DFT results

Task: estimate the r²SCAN shifted to the HSE06 gap result for Li$_{3}$Cr$_{2}$TiS$_{6}$ (space group C2/m, no. 12).
Answer: refractive index in the long-wavelength limit 2.72, high-frequency relative permittivity 7.41, index of refraction at 589 nm 3.21, birefringence in the long-wavelength limit 0.524, double refraction for 589 nm light 0.904 and direct optical absorption onset E$_{onset}$ at 1 μm⁻¹ 1.92 eV

Task: estimate the r²SCAN shifted to the HSE06 gap result for BaGa$_{4}$O$_{7}$ (space group C2/c, no. 15).
Answer: refractive index in the long-wavelength limit 1.73, high-frequency relative permittivity 2.98, index of refraction at 589 nm 1.75, birefringence in the long-wavelength limit 0.024, double refraction for 589 nm light 0.026 and ν$_{d}$ 42

Q: What does r²SCAN shifted to the HSE06 gap + spin-orbit coupling give for CsXeF$_{7}$ (space group P2$_{1}$3, no. 198)?
A: The refractive index in the long-wavelength limit is 1.73, the high-frequency relative permittivity is 3.00, the index of refraction at 589 nm is 1.78, the ν$_{d}$ is 19, the direct optical absorption onset E$_{onset}$ at 1 μm⁻¹ is 4.38 eV and the calculated absorption onset relative to the band gap is 0.01 eV.

Task: estimate the r²SCAN shifted to the HSE06 gap result for Pb$_{2}$TeO$_{6}$ (space group P-31c, no. 163).
Answer: refractive index in the long-wavelength limit 2.13, high-frequency relative permittivity 4.54, index of refraction at 589 nm 2.25, birefringence in the long-wavelength limit 0.043, double refraction for 589 nm light 0.003 and direct optical absorption onset E$_{onset}$ at 1 μm⁻¹ 2.66 eV

Task: estimate the r²SCAN+rVV10 shifted to the HSE06 gap result for Cu2HgI3Cl (space group Cm).
Answer: refractive index in the long-wavelength limit 2.40, high-frequency relative permittivity 5.78, index of refraction at 589 nm 2.67, birefringence in the long-wavelength limit 0.367, double refraction for 589 nm light 0.638 and direct optical absorption onset E$_{onset}$ at 1 μm⁻¹ 1.49 eV

Task: estimate the r²SCAN+rVV10 shifted to the HSE06 gap result for Pb$_{3}$GaCl$_{7}$ (space group C2/m, no. 12).
Answer: refractive index in the long-wavelength limit 2.10, high-frequency relative permittivity 4.40, index of refraction at 589 nm 2.18, birefringence in the long-wavelength limit 0.074, double refraction for 589 nm light 0.088 and ν$_{d}$ 19

Task: estimate the r²SCAN+U shifted to the HSE06 gap result for Rb₃UF₇ (space group Cm).
Answer: refractive index in the long-wavelength limit 1.44, high-frequency relative permittivity 2.06, index of refraction at 589 nm 1.45, birefringence in the long-wavelength limit 0.007, double refraction for 589 nm light 0.008 and ν$_{d}$ 77
When Rb3UF7 (phase not stated) is measured, the refractive index is 1.438.

Task: estimate the r²SCAN+U shifted to the HSE06 gap result for CdNi$_{2}$AsO$_{6}$ (space group P1, no. 1).
Answer: refractive index in the long-wavelength limit 2.36, high-frequency relative permittivity 5.57, index of refraction at 589 nm 3.22, birefringence in the long-wavelength limit 0.435, double refraction for 589 nm light 1.452 and direct optical absorption onset E$_{onset}$ at 1 μm⁻¹ 2.09 eV

Task: estimate the r²SCAN+rVV10 shifted to the HSE06 gap result for Na$_{3}$Sr$_{3}$SbP$_{2}$ (space group P-62m, no. 189).
Answer: refractive index in the long-wavelength limit 2.71, high-frequency relative permittivity 7.34, index of refraction at 589 nm 3.29, birefringence in the long-wavelength limit 0.041, double refraction for 589 nm light 0.184 and direct optical absorption onset E$_{onset}$ at 1 μm⁻¹ 2.02 eV

Task: estimate the r²SCAN+U shifted to the HSE06 gap result for BaDy2MnO5 (space group Pnma).
Answer: refractive index in the long-wavelength limit 2.01, high-frequency relative permittivity 4.05, index of refraction at 589 nm 2.05, birefringence in the long-wavelength limit 0.026, double refraction for 589 nm light 0.030 and ν$_{d}$ 35

Q: What does r²SCAN shifted to the HSE06 gap give for CePdF$_{6}$ (space group P-31c, no. 163)?
A: The refractive index in the long-wavelength limit is 1.75, the high-frequency relative permittivity is 3.07, the index of refraction at 589 nm is 1.85, the birefringence in the long-wavelength limit is 0.091, the double refraction for 589 nm light is 0.123 and the ν$_{d}$ is 7.7.

Task: estimate the r²SCAN+U shifted to the HSE06 gap result for LiGaVO4 (space group C2/m).
Answer: refractive index in the long-wavelength limit 2.07, high-frequency relative permittivity 4.30, index of refraction at 589 nm 2.16, birefringence in the long-wavelength limit 0.156, double refraction for 589 nm light 0.191 and direct optical absorption onset E$_{onset}$ at 1 μm⁻¹ 2.70 eV

Task: estimate the r²SCAN+rVV10 shifted to the HSE06 gap result for NaAgUSe$_{3}$ (space group Cmcm, no. 63).
Answer: refractive index in the long-wavelength limit 2.52, high-frequency relative permittivity 6.33, index of refraction at 589 nm 2.77, birefringence in the long-wavelength limit 0.217, double refraction for 589 nm light 0.451 and direct optical absorption onset E$_{onset}$ at 1 μm⁻¹ 2.34 eV

Q: What does r²SCAN+U+rVV10 shifted to the HSE06 gap give for Tl$_{2}$PbVCl$_{6}$ (space group P-1, no. 2)?
A: The refractive index in the long-wavelength limit is 2.01, the high-frequency relative permittivity is 4.05, the index of refraction at 589 nm is 2.08, the birefringence in the long-wavelength limit is 0.038, the double refraction for 589 nm light is 0.042 and the ν$_{d}$ is 21.

Q: What does r²SCAN+rVV10 shifted to the HSE06 gap give for YInSe3 (space group R3m)?
A: The refractive index in the long-wavelength limit is 2.63, the high-frequency relative permittivity is 6.91, the index of refraction at 589 nm is 2.90, the birefringence in the long-wavelength limit is 0.098, the double refraction for 589 nm light is 0.194 and the direct optical absorption onset E$_{onset}$ at 1 μm⁻¹ is 1.66 eV.

Q: What does r²SCAN+U shifted to the HSE06 gap give for Sr$_{6}$Mn$_{5}$O$_{15}$ (space group R32, no. 155)?
A: The refractive index in the long-wavelength limit is 2.11, the high-frequency relative permittivity is 4.47, the index of refraction at 589 nm is 2.20, the birefringence in the long-wavelength limit is 0.172, the double refraction for 589 nm light is 0.213 and the direct optical absorption onset E$_{onset}$ at 1 μm⁻¹ is 2.70 eV.

Q: What does r²SCAN+rVV10 shifted to the HSE06 gap give for C$_{6}$H$_{11}$Cl$_{5}$OZr (space group P-1, no. 2)?
A: The refractive index in the long-wavelength limit is 1.73, the high-frequency relative permittivity is 2.98, the index of refraction at 589 nm is 1.76, the birefringence in the long-wavelength limit is 0.078, the double refraction for 589 nm light is 0.087 and the ν$_{d}$ is 30.

Task: estimate the r²SCAN shifted to the HSE06 gap result for CaAgF6 (space group P-1).
Answer: refractive index in the long-wavelength limit 2.09, high-frequency relative permittivity 4.35, index of refraction at 589 nm 3.01, birefringence in the long-wavelength limit 0.720, double refraction for 589 nm light 2.498 and direct optical absorption onset E$_{onset}$ at 1 μm⁻¹ 2.29 eV

Task: estimate the r²SCAN shifted to the HSE06 gap result for NaMg$_{3}$(HPO$_{4}$)$_{2}$(PO$_{4}$) (space group C2/c, no. 15).
Answer: refractive index in the long-wavelength limit 1.59, high-frequency relative permittivity 2.53, index of refraction at 589 nm 1.60, birefringence in the long-wavelength limit 0.041, double refraction for 589 nm light 0.042 and ν$_{d}$ 90

Task: estimate the r²SCAN+rVV10 shifted to the HSE06 gap result for RbKUS$_{4}$ (space group Cmcm, no. 63).
Answer: refractive index in the long-wavelength limit 2.58, high-frequency relative permittivity 6.65, index of refraction at 589 nm 1.96, birefringence in the long-wavelength limit 0.232, double refraction for 589 nm light 1.458 and direct optical absorption onset E$_{onset}$ at 1 μm⁻¹ 1.47 eV

Task: estimate the r²SCAN+U shifted to the HSE06 gap result for K$_{3}$Cr(CO$_{3}$)(PO$_{4}$) (space group P2$_{1}$/m, no. 11).
Answer: refractive index in the long-wavelength limit 1.58, high-frequency relative permittivity 2.51, index of refraction at 589 nm 1.60, birefringence in the long-wavelength limit 0.059, double refraction for 589 nm light 0.061 and ν$_{d}$ 67

Task: estimate the r²SCAN shifted to the HSE06 gap + spin-orbit coupling result for WMo$_{2}$Se$_{6}$ (space group P-6m2, no. 187).
Answer: refractive index in the long-wavelength limit 3.48, high-frequency relative permittivity 12.1, index of refraction at 589 nm 4.23, birefringence in the long-wavelength limit 0.763, double refraction for 589 nm light 1.406 and direct optical absorption onset E$_{onset}$ at 1 μm⁻¹ 1.70 eV

Q: What does r²SCAN+rVV10 shifted to the HSE06 gap give for TlSeS (space group C2, no. 5)?
A: The refractive index in the long-wavelength limit is 3.13, the high-frequency relative permittivity is 9.82, the index of refraction at 589 nm is 4.04, the birefringence in the long-wavelength limit is 0.393, the double refraction for 589 nm light is 0.742 and the direct optical absorption onset E$_{onset}$ at 1 μm⁻¹ is 1.81 eV.

Q: What does r²SCAN+U+rVV10 shifted to the HSE06 gap give for FeSeCl$_{7}$ (space group P1, no. 1)?
A: The refractive index in the long-wavelength limit is 2.01, the high-frequency relative permittivity is 4.04, the index of refraction at 589 nm is 2.11, the birefringence in the long-wavelength limit is 0.044, the double refraction for 589 nm light is 0.049 and the ν$_{d}$ is 13.